* single Se atom on free-standing monolayer h-BN with a four-atom hole (one N and its three neighbours) whose 6 edge atoms are each terminated by one H: r2SCAN+rVV10 (remark: the atom probably desorbs more easily than it passes) zero-point correction to the translocation barrier relative to the initial adsorption site 0.00 eV